Computed values

## SiO2(101) (α-cristobalite, 4.9 single silanols/nm²), reaction Ta-O-H* + ZnEt2 → Ta-O-ZnEt* + C2H6 (next cycle's ligand exchange; following O-H* + TaCl5 → O-TaCl4* + HCl and then O-TaCl4* + H2O → O-TaCl3(OH)* + HCl and then O-TaCl3(OH)* + H2O → O-TaCl2(OH)2* + HCl and then O-TaCl2(OH)2* + H2O → O-TaCl(OH)3* + HCl and then O-TaCl(OH)3* + H2O → O-Ta(OH)4* + HCl; the grafted Ta is bonded to one O and one OH of the surface), 1.63 nm² supercell
transition-state theory on HSE06-D3(BJ)//r2SCAN+rVV10 with a ωB97M-V cluster correction results
remark: r2SCAN+rVV10 missed its lab check on barriers
log10 of the rate of crossing the barrier in s⁻¹ (from the gas at 1 Torr, per free site, 200 °C): 4.2
log10 of the rate of crossing the barrier in s⁻¹ (from the gas at 1 Torr, per free site, 300 °C): 3.4
log10 of the rate of crossing the barrier in s⁻¹ (from the gas at 1 Torr, per free site, 400 °C): 2.9
log10 of the rate constant of crossing the barrier in s⁻¹ (from the adsorbed state, 100 °C): 8.3
log10 of the rate constant of crossing the barrier in s⁻¹ (from the adsorbed state, 200 °C): 9.2
log10 of the rate constant of crossing the barrier in s⁻¹ (from the adsorbed state, 300 °C): 9.7

## 2×1-reconstructed silicon (001) surface passivated with hydrogen, reaction GeH3SiH3(g) + H* → SiH3* + GeH4(g) (exchange with a surface group; the molecule's Si atom gives one of its own H atoms to the leaving group, and takes the surface's) at a surface Si atom, 2.36 nm² supercell
transition-state theory on HSE06-D3(BJ)//r2SCAN+rVV10 with a CCSD(T) cluster correction results
remark: not checked against measurements; a lower path may exist
log10 of the rate of crossing the barrier in s⁻¹ (from the gas at 1 Torr, per free site, 400 °C): -11.0
log10 of the rate of crossing the barrier in s⁻¹ (from the gas at 1 Torr, per free site, 600 °C): -7.8
log10 of the rate of crossing the barrier in s⁻¹ (from the gas at 1 Torr, per free site, 800 °C): -5.8
log10 of the rate of crossing the barrier in s⁻¹ (from the gas at 1 Torr, per free site, 1000 °C): -4.4
log10 of the rate constant of crossing the barrier in s⁻¹ (from the adsorbed state, 400 °C): -3.6
log10 of the rate constant of crossing the barrier in s⁻¹ (from the adsorbed state, 600 °C): 0.3

## chlorine-passivated (2×1) reconstruction of the germanium (001) surface, outside the reaction site, reaction SnCl4(g) → SnCl3* + Cl* (dissociative adsorption) at the two atoms of one dimer (bare Ge and bare Ge), 2.56 nm² surface cell
transition-state theory on r2SCAN+rVV10 results
remark: this method missed its lab check on barriers
log10 of the rate of crossing the barrier in s⁻¹ (from the gas at 1 Torr, per free site, 500 °C): 4.2
log10 of the rate constant of crossing the barrier in s⁻¹ (from the adsorbed state, 300 °C): 11.0
log10 of the rate constant of crossing the barrier in s⁻¹ (from the adsorbed state, 400 °C): 11.1
log10 of the rate constant of crossing the barrier in s⁻¹ (from the adsorbed state, 500 °C): 11.3

## hydroxylated (0001) surface of α-Al2O3 with a bridging OH density of 15.3 nm⁻², reaction (O)2AlEt* + H2O → (O)2Al(OH)* + C2H6 (co-reactant's ligand exchange; following O-H* + AlEt3 → O-AlEt2* + C2H6 and then O-H* + O-AlEt2* → (O)2AlEt* + C2H6; the grafted Al is bonded to two O and one OH of the surface), 1.37 nm² surface cell
transition-state theory on RPBE//r2SCAN+rVV10 results
remark: r2SCAN+rVV10 missed its lab check on barriers
log10 of the rate of crossing the barrier in s⁻¹ (from the gas at 1 Torr, per free site, 100 °C): -8.3
log10 of the rate of crossing the barrier in s⁻¹ (from the gas at 1 Torr, per free site, 200 °C): -5.9
log10 of the rate of crossing the barrier in s⁻¹ (from the gas at 1 Torr, per free site, 300 °C): -4.4
log10 of the rate of crossing the barrier in s⁻¹ (from the gas at 1 Torr, per free site, 400 °C): -3.3
log10 of the rate constant of crossing the barrier in s⁻¹ (from the adsorbed state, 100 °C): -0.6
log10 of the rate constant of crossing the barrier in s⁻¹ (from the adsorbed state, 200 °C): 2.2

## SiC (4H polytype, (0001) surface, each top Si singly H-terminated), etch step (*C)3Si• + HF(g) → (*C)3SiF + H(g) (the dangling bond taking F from HF), 0.98 nm² surface cell
transition-state theory on HSE06-D3(BJ)//r2SCAN+rVV10 results
remark: this method missed its lab check on barriers; a lower path may exist; on the hexagonally stacked one of this polytype's two terraces; semilocal DFT tends to lower or remove radicals' barriers
log10 of the rate of crossing the barrier in s⁻¹ (from the gas at 1 Torr, per free site, 25 °C): -9.2
log10 of the rate of crossing the barrier in s⁻¹ (from the gas at 1 Torr, per free site, 250 °C): -3.8
log10 of the rate of crossing the barrier in s⁻¹ (from the gas at 1 Torr, per free site, 600 °C): -0.7
log10 of the rate constant of crossing the barrier in s⁻¹ (from the adsorbed state, 25 °C): -3.6
log10 of the rate constant of crossing the barrier in s⁻¹ (from the adsorbed state, 250 °C): 3.0

## hydroxylated m-HfO2(-111) (2.3 terminal OH nm⁻², 2.3 bridging OH nm⁻²), reaction O-H* + SiH2Me2 → O-SiHMe2* + H2 (first ligand exchange), 1.31 nm² supercell
transition-state theory on rev-vdW-DF2//r2SCAN+rVV10 results
remark: r2SCAN+rVV10 missed its lab check on barriers; a higher saddle may lie on the way; other bonds change too
log10 of the rate of crossing the barrier in s⁻¹ (from the gas at 1 Torr, per free site, 100 °C): -1.0
log10 of the rate of crossing the barrier in s⁻¹ (from the gas at 1 Torr, per free site, 200 °C): -0.6
log10 of the rate of crossing the barrier in s⁻¹ (from the gas at 1 Torr, per free site, 300 °C): -0.3
log10 of the rate of crossing the barrier in s⁻¹ (from the gas at 1 Torr, per free site, 400 °C): -0.1
log10 of the rate constant of crossing the barrier in s⁻¹ (from the adsorbed state, 100 °C): 3.1
log10 of the rate constant of crossing the barrier in s⁻¹ (from the adsorbed state, 200 °C): 5.1

## β-phase Si3N4(0001) at coverages of 6.0 NH2 nm⁻² and 6.0 NH nm⁻², reaction N-SiH2(NEt2)* + N2H4 → N-SiH2(NHNH2)* + HNEt2 (co-reactant's ligand exchange; following N-H* + SiH2(NEt2)2 → N-SiH2(NEt2)* + HNEt2; the grafted Si is bonded to one NH of the surface), 1.50 nm² supercell
transition-state theory on r2SCAN+rVV10 results
remark: this method missed its lab check on barriers
log10 of the rate of crossing the barrier in s⁻¹ (from the gas at 1 Torr, per free site, 100 °C): -11.3
log10 of the rate of crossing the barrier in s⁻¹ (from the gas at 1 Torr, per free site, 200 °C): -8.6
log10 of the rate of crossing the barrier in s⁻¹ (from the gas at 1 Torr, per free site, 300 °C): -6.7
log10 of the rate of crossing the barrier in s⁻¹ (from the gas at 1 Torr, per free site, 400 °C): -5.4
log10 of the rate constant of crossing the barrier in s⁻¹ (from the adsorbed state, 100 °C): -6.4
log10 of the rate constant of crossing the barrier in s⁻¹ (from the adsorbed state, 200 °C): -2.5

## bare InAs(001)-β2(2×4), reaction H2S(g) → SH* + H* (dissociative adsorption; SH goes to the In atom and H to the As atom) at a threefold atom at the trench's edge and the dimer atom that it bears (bare In and bare As), 2.96 nm² surface cell
transition-state theory on r2SCAN+rVV10 results
remark: this method missed its lab check on barriers
log10 of the rate of crossing the barrier in s⁻¹ (from the gas at 1 Torr, per free site, 400 °C): 2.5
log10 of the rate of crossing the barrier in s⁻¹ (from the gas at 1 Torr, per free site, 550 °C): 2.5
log10 of the rate of crossing the barrier in s⁻¹ (from the gas at 1 Torr, per free site, 700 °C): 2.6
log10 of the rate constant of crossing the barrier in s⁻¹ (from the adsorbed state, 400 °C): 7.9
log10 of the rate constant of crossing the barrier in s⁻¹ (from the adsorbed state, 550 °C): 8.8
log10 of the rate constant of crossing the barrier in s⁻¹ (from the adsorbed state, 700 °C): 9.3

## clean (110) surface of InP, etch step *In + *PH2 + HBr(g) → *In-Br + PH3(g) (HBr turning PH2 into PH3; once the site has reacted with 2 HBr), 1.47 nm² surface cell
transition-state theory on ωB97M-V//r2SCAN+rVV10 results
remark: not checked against measurements; a lower path may exist; the reference surface relaxed to a lower form
log10 of the rate of crossing the barrier in s⁻¹ (from the gas at 1 Torr, per free site, 250 °C): 4.7
log10 of the rate of crossing the barrier in s⁻¹ (from the gas at 1 Torr, per free site, 600 °C): 4.1
log10 of the rate constant of crossing the barrier in s⁻¹ (from the adsorbed state, 25 °C): 10.2
log10 of the rate constant of crossing the barrier in s⁻¹ (from the adsorbed state, 250 °C): 11.3
log10 of the rate constant of crossing the barrier in s⁻¹ (from the adsorbed state, 600 °C): 11.8

## otherwise clean GaN(10-10) surface, reaction N2H4(g) + H* → N2H3* + H2(g) (exchange with a surface group; the molecule's H atom bonds to the surface group's H atom, and the rest of the molecule stays on the surface) at a surface Ga atom, 1.32 nm² surface cell
transition-state theory on RPBE//r2SCAN+rVV10 results
remark: not checked against measurements
log10 of the rate of crossing the barrier in s⁻¹ (from the gas at 1 Torr, per free site, 700 °C): -1.8
log10 of the rate of crossing the barrier in s⁻¹ (from the gas at 1 Torr, per free site, 900 °C): -1.2
log10 of the rate of crossing the barrier in s⁻¹ (from the gas at 1 Torr, per free site, 1100 °C): -0.8
log10 of the rate constant of crossing the barrier in s⁻¹ (from the adsorbed state, 700 °C): 4.6
log10 of the rate constant of crossing the barrier in s⁻¹ (from the adsorbed state, 900 °C): 6.1
log10 of the rate constant of crossing the barrier in s⁻¹ (from the adsorbed state, 1100 °C): 7.2

## single-layer WSe2, etch step O3(g) → O (on 1 Se) + O2 (near the surface, with no covalent bond to it) (O3 breaking its O-O bond), 1.51 nm² surface cell
transition-state theory on RPBE//r2SCAN+rVV10 results
remark: not checked against measurements; a spin crossing wasn't calculated
log10 of the rate of crossing the barrier in s⁻¹ (from the gas at 1 Torr, per free site, 25 °C): -10.6
log10 of the rate of crossing the barrier in s⁻¹ (from the gas at 1 Torr, per free site, 250 °C): -4.7
log10 of the rate of crossing the barrier in s⁻¹ (from the gas at 1 Torr, per free site, 600 °C): -1.4

## LaCl3(10-10), ligand transfer Cl* + Zn(C2H5)2 → C2H5* + ZnCl(C2H5), which hands C2H5 to a top La atom (originally bonded to 8 Cl), 1.96 nm² surface cell
transition-state theory on HSE06-D3(BJ)//r2SCAN+rVV10 results
remark: r2SCAN+rVV10 missed its lab check on barriers; a lower path may exist; the products lie above the transition state
log10 of the rate of crossing the barrier in s⁻¹ (from the gas at 1 Torr, per free site, 150 °C): -3.3
log10 of the rate of crossing the barrier in s⁻¹ (from the gas at 1 Torr, per free site, 250 °C): -2.5
log10 of the rate of crossing the barrier in s⁻¹ (from the gas at 1 Torr, per free site, 350 °C): -1.9
log10 of the rate constant of crossing the barrier in s⁻¹ (from the adsorbed state, 150 °C): -1.2
log10 of the rate constant of crossing the barrier in s⁻¹ (from the adsorbed state, 250 °C): 1.5
log10 of the rate constant of crossing the barrier in s⁻¹ (from the adsorbed state, 350 °C): 3.4

## hydroxylated (0001) surface of hexagonal La2O3 with 10.0 OH groups per nm², reaction O-ZrCl3* + H2O → O-ZrCl2(OH)* + HCl (co-reactant's ligand exchange; following O-H* + ZrCl4 → O-ZrCl3* + HCl; the grafted Zr is bonded to one O and two OH of the surface), 1.20 nm² surface cell
transition-state theory on rev-vdW-DF2//r2SCAN+rVV10 results
remark: r2SCAN+rVV10 missed its lab check on barriers; the barrier may be largely the molecule's release from another site; the products lie above the transition state
log10 of the rate of crossing the barrier in s⁻¹ (from the gas at 1 Torr, per free site, 200 °C): 1.7
log10 of the rate of crossing the barrier in s⁻¹ (from the gas at 1 Torr, per free site, 300 °C): 2.0
log10 of the rate of crossing the barrier in s⁻¹ (from the gas at 1 Torr, per free site, 400 °C): 2.2
log10 of the rate constant of crossing the barrier in s⁻¹ (from the adsorbed state, 100 °C): 1.1
log10 of the rate constant of crossing the barrier in s⁻¹ (from the adsorbed state, 200 °C): 3.9
log10 of the rate constant of crossing the barrier in s⁻¹ (from the adsorbed state, 300 °C): 5.6

## CaF2(111), ligand transfer F* + Hacac → acac* + HF, which hands acac to a top Ca atom (originally bonded to 7 F), 1.52 nm² cell
transition-state theory on rev-vdW-DF2//r2SCAN+rVV10 results
remark: r2SCAN+rVV10 missed its lab check on barriers; a lower path may exist; the products lie above the transition state
log10 of the rate of crossing the barrier in s⁻¹ (from the gas at 1 Torr, per free site, 150 °C): -1.0
log10 of the rate of crossing the barrier in s⁻¹ (from the gas at 1 Torr, per free site, 250 °C): -0.9
log10 of the rate of crossing the barrier in s⁻¹ (from the gas at 1 Torr, per free site, 350 °C): -0.8
log10 of the rate constant of crossing the barrier in s⁻¹ (from the adsorbed state, 150 °C): 4.6
log10 of the rate constant of crossing the barrier in s⁻¹ (from the adsorbed state, 250 °C): 6.1
log10 of the rate constant of crossing the barrier in s⁻¹ (from the adsorbed state, 350 °C): 7.1

## bare (11-20) face of AlN, reaction GeH4(g) → GeH3* + H* (dissociative adsorption; GeH3 goes to the N atom and H to the Al atom) at two bonded surface atoms (bare Al and bare N), 1.07 nm² supercell
transition-state theory on HSE06-D3(BJ)//r2SCAN+rVV10 results
remark: r2SCAN+rVV10 missed its lab check on barriers
log10 of the rate of crossing the barrier in s⁻¹ (from the gas at 1 Torr, per free site, 1100 °C): 2.3
log10 of the rate of crossing the barrier in s⁻¹ (from the gas at 1 Torr, per free site, 1350 °C): 2.4
log10 of the rate of crossing the barrier in s⁻¹ (from the gas at 1 Torr, per free site, 1600 °C): 2.4
log10 of the rate constant of crossing the barrier in s⁻¹ (from the adsorbed state, 1100 °C): 9.5
log10 of the rate constant of crossing the barrier in s⁻¹ (from the adsorbed state, 1350 °C): 9.8
log10 of the rate constant of crossing the barrier in s⁻¹ (from the adsorbed state, 1600 °C): 10.0

## m-ZrO2(-111) carrying 2.3 terminal OH/nm², 2.3 bridging OH/nm² and 2.3 H2O/nm², reaction O-H* + InMe3 → O-InMe2* + CH4 (first ligand exchange), 1.33 nm² surface cell
transition-state theory on rev-vdW-DF2//r2SCAN+rVV10 results
remark: r2SCAN+rVV10 missed its lab check on barriers
log10 of the rate of crossing the barrier in s⁻¹ (from the gas at 1 Torr, per free site, 100 °C): 3.1
log10 of the rate of crossing the barrier in s⁻¹ (from the gas at 1 Torr, per free site, 200 °C): 2.3
log10 of the rate of crossing the barrier in s⁻¹ (from the gas at 1 Torr, per free site, 300 °C): 1.8
log10 of the rate of crossing the barrier in s⁻¹ (from the gas at 1 Torr, per free site, 400 °C): 1.5

## a-Si2N2O (1.7 NH2 nm⁻², 3.4 OH nm⁻², 3.4 NH nm⁻²), etch step (*N)(*O)2Si(NH2) + HF(g) → (*N)(*O)SiF(NH2) + *OH (HF breaking the Si-O back bond), Si site with initial bond lengths Si-O 1.63, 1.64 Å and Si-N 1.71, 1.72 Å, breaking the 1.63 Å bond, 1.18 nm² cell
transition-state theory on RPBE//r2SCAN+rVV10 results
remark: r2SCAN+rVV10 missed its lab check on barriers; its edge-sharing tetrahedra may be unusually reactive; one patch of a glass that a learned potential made; one site of one small amorphous model; the surface is metastable, as it has a lower form
log10 of the rate of crossing the barrier in s⁻¹ (from the gas at 1 Torr, per free site, 250 °C): -4.0
log10 of the rate of crossing the barrier in s⁻¹ (from the gas at 1 Torr, per free site, 600 °C): -1.4
log10 of the rate constant of crossing the barrier in s⁻¹ (from the adsorbed state, 25 °C): -7.7
log10 of the rate constant of crossing the barrier in s⁻¹ (from the adsorbed state, 250 °C): 1.3
log10 of the rate constant of crossing the barrier in s⁻¹ (from the adsorbed state, 600 °C): 6.1

## InGaZnO4 (amorphous, OH coverage 6.9 nm⁻²), reaction O-InEt2* + H2O → O-InEt(OH)* + C2H6 (co-reactant's ligand exchange; following O-H* + InEt3 → O-InEt2* + C2H6; the grafted In is bonded to two O of the surface), 1.16 nm² supercell
transition-state theory on r2SCAN+rVV10 results
remark: this method missed its lab check on barriers; one patch of a glass that a learned potential made; other bonds change too; the barrier may be largely the molecule's release from another site
log10 of the rate of crossing the barrier in s⁻¹ (from the gas at 1 Torr, per free site, 200 °C): -1.4
log10 of the rate of crossing the barrier in s⁻¹ (from the gas at 1 Torr, per free site, 300 °C): -0.8
log10 of the rate of crossing the barrier in s⁻¹ (from the gas at 1 Torr, per free site, 400 °C): -0.4
log10 of the rate constant of crossing the barrier in s⁻¹ (from the adsorbed state, 100 °C): -3.8
log10 of the rate constant of crossing the barrier in s⁻¹ (from the adsorbed state, 200 °C): -0.4
log10 of the rate constant of crossing the barrier in s⁻¹ (from the adsorbed state, 300 °C): 1.8

## HfF4(100), ligand transfer F* + SiCl3(CH3) → Cl* + SiFCl2(CH3), which hands Cl to a top Hf atom (originally bonded to 6 F), 1.52 nm² surface cell
transition-state theory on RPBE//r2SCAN+rVV10 results
remark: r2SCAN+rVV10 missed its lab check on barriers
log10 of the rate of crossing the barrier in s⁻¹ (from the gas at 1 Torr, per free site, 150 °C): -16.8
log10 of the rate of crossing the barrier in s⁻¹ (from the gas at 1 Torr, per free site, 250 °C): -13.6
log10 of the rate of crossing the barrier in s⁻¹ (from the gas at 1 Torr, per free site, 350 °C): -11.4